## rocksaline MgWN2
RPA on RPBE's orbitals, for r2SCAN+rVV10's lowest face results
E_surf (RPA): 2.82 J/m^2

## Mg5Cd24SnSe30 [#5]
HSEsol results
calculated E_gap: 0.89 eV

## LiLaNi [#62]
r2SCAN meta-GGA results
density: 5.52 g/cm^3
cohesive energy E_c: 3.50 eV per atom
DOS at E_F: 0.61 per eV per atom

## Y4Ni3Si [#25]
r2SCAN meta-GGA results
calculated E_gap: 0.00 eV

## Ba2Ta2O7 [Cmcm]
HSE06 hybrid DFT results
calculated smallest direct gap: 4.50 eV
calculated energy gap including spin-orbit interaction: 4.44 eV
density: 7.61 g/cm^3
signed distance to the hull of all other phases (positive above): 5 meV atom⁻¹

## Ba16HgHf3O24 [#2]
r2SCAN0 results
average volume per atom: 18.2 Å³ per atom

## Al2VO4 [#74]
r2SCAN+U results
average volume per atom: 9.6 Å³ per atom

## TaSiTe [#129]
r2SCAN meta-GGA results
shear modulus μ: 29 GPa
elastic modulus: 70 GPa